MnRu2Al [I4/mmm], -2% biaxial strain in the (001) plane
functional: PBEsol
(001) out-of-plane strain: 1.897 %